Calculated properties

Calculations on EtCpH adsorbed on the Mo(110) surface (EtCpH: 1-ethylcyclopentadiene) with optB88-vdW//rev-vdW-DF2 (remark: the same calculation in rev-vdW-DF2 missed its lab check on binding energies) yield a ΔG_ads (harmonic approximation, 200 °C, 10 Pa) of -1.08 eV, a ΔG_ads (harmonic approximation, 300 °C, 10 Pa) of -0.78 eV and a ΔG_ads (harmonic approximation, 400 °C, 10 Pa) of -0.48 eV.